First-principles data

r²SCAN gives BaCa2Mg2Sn2 (#166) a tin electric field gradient (V_zz) of -4.93 ×10²¹ V/m² and an asymmetry parameter η of the Sn EFG tensor of 0.00. r²SCAN predicts that Y2GaP (#63) has a gallium electric field gradient (V_zz) of -3.87 ×10²¹ V/m², an asymmetry parameter η of the Ga EFG tensor of 0.25, an absolute value of eQV_zz/h at the gallium nucleus of 16.0 MHz, a max. NQR freq. (Ga) of 8.09 MHz, a phosphorus electric field gradient (V_zz) of -1.72 ×10²¹ V/m² and an asymmetry parameter η of the P EFG tensor of 0.19. r²SCAN gives Nb4GeC2P (#187) a germanium electric field gradient (V_zz) of -12.1 ×10²¹ V/m², an asymmetry parameter η of the Ge EFG tensor of 0.00, an absolute value of eQV_zz/h at the germanium nucleus of 57.2 MHz, a max. NQR freq. (Ge) of 9.53 MHz, a carbon electric field gradient (V_zz) of 0.21 ×10²¹ V/m² and an asymmetry parameter η of the C EFG tensor of 0.00. r²SCAN+rVV10 gives C18H9BF10N2 (P-1) a boron electric field gradient (V_zz) of -1.02 ×10²¹ V/m², an asymmetry parameter η of the B EFG tensor of 0.80, an absolute value of eQV_zz/h at the boron nucleus of 1.00 MHz and a max. NQR freq. (B) of 0.551 MHz.